Simulation summary

Formula  Symmetry  Case  Method  Remark  Formation energy from the elements [eV/atom]
tantalum niobium phosphide (TaNbP$_2$)  Pc  -  DFT-r2SCAN  -  -1.07
NbSnS4  P2/m  sheet, 1 layer  PBE+D3(BJ)  -  -0.67
hafnium oxide (Hf$_3$O$_8$)  Cmmm  -  DFT-PBE  -  -2.37
PdNiSi2  Pmn21  -  MACE-MPA-0 (machine-learned potential)  -  -0.49
barium strontium hafnium oxide BaSrHf2O6  Cmcm  -  MACE-MPA-0+D3(BJ) (machine-learned potential)  -  -3.62
indium gallium nitride (In$_2$GaN$_3$)  P3m1  -  r²SCAN+rVV10  -  -0.26
AlGa$_3$P$_2$As$_2$  Fmm2  -  r²SCAN+D3(BJ)  doubtful: it includes the strain energy of another functional's geometry  -0.51
Cd2SSe  P3m1  -  PET-OMAD-S (machine-learned potential)  -  -0.59